| crystal | space group | method | remark | highest-frequency Γ mode without LO–TO splitting [cm^-1] |
|---|---|---|---|---|
| SrMg2Zn2 | C2/m | r²SCAN | without LO-TO splitting | 248 |
| Ti5WC3 | P3m1, no. 156 | PBEsol | without LO-TO splitting | 668 |